Calculated properties

DFT-r2SCAN predicts that MgTe2O5 (space group Pbcn) has a crystallographic density D_x of 5.11 g/cm3, an energy above the convex hull of competing phases of 10 meV/atom and a crystal binding energy relative to isolated atoms of 4.16 eV atom⁻¹.

r²SCAN+rVV10 gives a Ge₃₁MoAsTe₇Se₂₄(201̄) slab (space group Cm) an E_surf of 0.38 J/m2.